DFT results

We ran DFT-HSE06 on LiBaFeF<sub>6</sub> (space group P312) and found that its computed E<sub>g</sub> is 5.32 eV.

When BaMgGa2 (space group P21/m) is calculated with DFT-r2SCAN, the mean Ba Bader volume is 32.4 Å³, the mean Mg Bader volume is 8.7 Å³ and the mean Ga Bader volume is 36.6 Å³.